{"compound": "calcium silver phosphide CaAg₄P₂", "space_group": "P4₂/mnm, #136", "method": "PET-OMat-S (machine-learned potential)", "C44 [GPa]": 30.28, "Hill-averaged Poisson ratio": 0.342, "polycrystalline longitudinal sound velocity [km s⁻¹]": 4.141, "polycrystalline shear wave velocity [km s⁻¹]": 2.031, "Θ_D (elastic) [K]": 254.7}
{"compound": "intermetallic Fe₃Pt₄Ni₂", "space_group": "C2/m, #12", "system": "(100) surface, 7.8 Å thick film", "method": "HSE12s", "density of states within about 0.2 eV of the Fermi energy [states/eV per atom]": 0.316, "highest spin moment of any atom [Bohr magnetons]": 3.780}
{"compound": "intermetallic CoNi₂Cu₃Al₆", "space_group": "Cmmm, #65", "system": "Cd_Al (8-fold site), 4.17% Cd-doped", "method": "DFT (r2SCAN)", "density of states within about 0.4 eV of the Fermi energy [states/eV per atom]": 0.280, "degree of spin polarisation around E_F [%]": -7.22, "net magnetic moment of the simulation cell (spin only) [Bohr magnetons]": 2.605, "highest spin moment of any atom [Bohr magnetons]": 0.734}
{"compound": "intermetallic Be₆NiZn", "space_group": "R3̄m, #166", "system": "(112̄0) surface, 7.3 Å thick film", "method": "SG4", "remark": "doubtful: it includes the strain energy of another functional's geometry", "surface energy σ [J/m²]": 1.9}
{"compound": "Sr2FeGa3", "space_group": "P63/mmc", "system": "Al substituting for Fe, 1 in 6", "method": "DFT (PBEsol)", "remark": "not the ground state", "density of states within about 0.4 eV of the Fermi energy [states/eV per atom]": 0.655, "degree of spin polarisation around E_F [%]": -32.51, "net magnetic moment of the simulation cell (spin only) [Bohr magnetons]": 9.38, "highest spin moment of any atom [Bohr magnetons]": 2.228}
{"compound": "CoO₈Cl₂", "system": "Br_Cl in a sheet, substitution level 1/6", "method": "DFT (PBEsol)", "IP [eV]": 7.0}
{"compound": "rock-salt CrN", "space_group": "Fm-3m", "system": "(001) surface, 4.1 Å film", "method": "DFT (PBEsol)", "remark": "not the ground state", "surface energy σ [J/m²]": 0.9}
{"compound": "AuGa", "space_group": "P63/mmc", "system": "(11-20) surface, 5.8 Å film", "method": "PET-OMat-S (machine-learned potential)", "surface energy σ [J/m²]": 0.6}
{"compound": "In₄PAs₃", "space_group": "R3̄m, #166", "method": "SG4", "remark": "doubtful: it includes the strain energy of another functional's geometry", "E_f [eV atom⁻¹]": 0.0}
{"compound": "cadmium bismuth antimonide CdBiSb", "space_group": "P3m1, #156", "system": "(112̄0) surface, 8.5 Å thick film", "method": "DFT (PBEsol)", "WF [eV]": 4.2}
{"compound": "barium lanthanum titanium oxide Ba₃LaTi₄O₁₂", "space_group": "P4/mmm, #123", "system": "Hf_Ba (site 2 of 3), substitution level 1/6", "method": "OFR2", "remark": "doubtful: it includes the strain energy of another functional's geometry", "substitutional energy [eV]": 2.6}
{"compound": "Ag3Al5", "space_group": "P4mm", "system": "neutral Ag vacancy (site 3 of 3), 32-atom cell", "method": "DFT (PBEsol)", "density of states within about 0.4 eV of the Fermi energy [states/eV per atom]": 0.315}